[PBEsol] V-Nb-Mo compound VNbMo4 (No. 164): elastic tensor component C44 = 119.5 GPa, Poisson's ratio (Voigt–Reuss–Hill average) = 0.320, polycrystalline longitudinal sound velocity = 6.357 km/s, polycrystalline transverse sound velocity = 3.271 km/s, elastic-constant Debye temperature TD = 439.9 K
[PBEsol] Sr-Ni compound SrNi (No. 194): elastic tensor component C44 = 17.71 GPa, Poisson's ratio (Voigt–Reuss–Hill average) = 0.294, polycrystalline longitudinal sound velocity = 3.859 km/s, polycrystalline transverse sound velocity = 2.083 km/s, elastic-constant Debye temperature TD = 239.9 K
[PET-OMAD-S+D3(BJ) (machine-learned potential)] Al2CO (aluminum monoxycarbide) (No. 166): elastic tensor component C44 = 107.3 GPa, Poisson's ratio (Voigt–Reuss–Hill average) = 0.229, polycrystalline longitudinal sound velocity = 10.38 km/s, polycrystalline transverse sound velocity = 6.158 km/s, elastic-constant Debye temperature TD = 950.7 K
[SevenNet-0 (machine-learned potential)] CdHg5S4Te2 (No. 156): elastic tensor component C44 = 8.61 GPa, Poisson's ratio (Voigt–Reuss–Hill average) = 0.390, polycrystalline longitudinal sound velocity = 2.776 km/s, polycrystalline transverse sound velocity = 1.180 km/s, elastic-constant Debye temperature TD = 127.9 K
[PET-OMat-S (machine-learned potential)] eta-Ti3N2: elastic tensor component C44 = 58.69 GPa, Poisson's ratio (Voigt–Reuss–Hill average) = 0.298, polycrystalline longitudinal sound velocity = 7.830 km/s, polycrystalline transverse sound velocity = 4.202 km/s, elastic-constant Debye temperature TD = 621.7 K
[PET-OMat-S (machine-learned potential)] Sr-Au-Zn compound SrAu5Zn (No. 119): elastic tensor component C44 = 17.63 GPa, Poisson's ratio (Voigt–Reuss–Hill average) = 0.406
[PBEsol] Ta-Ru-Co-Mg compound TaRuCoMg (No. 216): elastic tensor component C44 = 104.6 GPa, direction-averaged Drude plasma frequency = 2.040 eV, product of resistivity and electron mean free path, averaged over directions = 48.22 10⁻¹⁶ Ω m², Poisson's ratio (Voigt–Reuss–Hill average) = 0.281, polycrystalline longitudinal sound velocity = 5.634 km/s, polycrystalline transverse sound velocity = 3.108 km/s
[PET-OMat-S (machine-learned potential)] ZrHf2Mo (P4/mmm): elastic tensor component C44 = 4.98 GPa, Poisson's ratio (Voigt–Reuss–Hill average) = 0.426, polycrystalline longitudinal sound velocity = 3.321 km/s, polycrystalline transverse sound velocity = 1.193 km/s, elastic-constant Debye temperature TD = 146.8 K
[r2SCAN] Sr2Na2NiO2Se2 (I4/mmm) (remark: doubtful): elastic tensor component C44 = 36.15 GPa, Poisson's ratio (Voigt–Reuss–Hill average) = 0.243, polycrystalline longitudinal sound velocity = 4.916 km/s, polycrystalline transverse sound velocity = 2.865 km/s, elastic-constant Debye temperature TD = 354.3 K
[PET-OMAD-S (machine-learned potential)] rhombohedral aluminium fluoride: elastic tensor component C44 = 64.40 GPa, highest Γ-point phonon frequency of the simulation cell = 686.3 cm-1, Poisson's ratio (Voigt–Reuss–Hill average) = -0.022, polycrystalline longitudinal sound velocity = 5.996 km/s, polycrystalline transverse sound velocity = 4.284 km/s, elastic-constant Debye temperature TD = 617.3 K
[r2SCAN] CdCN2 (cadmium cyanamide) (No. 166): elastic tensor component C44 = 10.15 GPa, Poisson's ratio (Voigt–Reuss–Hill average) = 0.390, polycrystalline longitudinal sound velocity = 5.241 km/s, polycrystalline transverse sound velocity = 2.224 km/s, elastic-constant Debye temperature TD = 315.8 K
[PET-OMAD-S (machine-learned potential)] t-hafnia, P = 2.5 GPa: elastic tensor component C44 = 37.93 GPa, Poisson's ratio (Voigt–Reuss–Hill average) = 0.314; vs lab value: HfO2 (phase not stated) at ambient pressure: Poisson's ratio = 0.2
[SevenNet-l3i5+D3(BJ) (machine-learned potential)] scandium gold oxide ScAuO (No. 129) (remark: doubtful: it relaxed to a cell whose proportions differ from the given one's by over 8%): elastic tensor component C44 = 8.14 GPa, Poisson's ratio (Voigt–Reuss–Hill average) = 0.392, polycrystalline longitudinal sound velocity = 3.743 km/s, polycrystalline transverse sound velocity = 1.576 km/s, elastic-constant Debye temperature TD = 213.9 K
[PET-OMAD-S (machine-learned potential)] MgTl2SnS4 (I-42m): elastic tensor component C44 = 9.41 GPa, Poisson's ratio (Voigt–Reuss–Hill average) = 0.306, polycrystalline longitudinal sound velocity = 2.926 km/s, polycrystalline transverse sound velocity = 1.547 km/s, elastic-constant Debye temperature TD = 177.7 K
[PET-OMat-S (machine-learned potential)] Cs-K-Au compound CsK2Au3 (No. 123): elastic tensor component C44 = 7.82 GPa, Poisson's ratio (Voigt–Reuss–Hill average) = 0.259, polycrystalline longitudinal sound velocity = 1.913 km/s, polycrystalline transverse sound velocity = 1.091 km/s, elastic-constant Debye temperature TD = 110.1 K
[PET-OMat-S (machine-learned potential)] Ta-Mn compound Ta2Mn (No. 139): elastic tensor component C44 = 96.17 GPa, Poisson's ratio (Voigt–Reuss–Hill average) = 0.314, polycrystalline longitudinal sound velocity = 4.804 km/s, polycrystalline transverse sound velocity = 2.501 km/s, elastic-constant Debye temperature TD = 332.4 K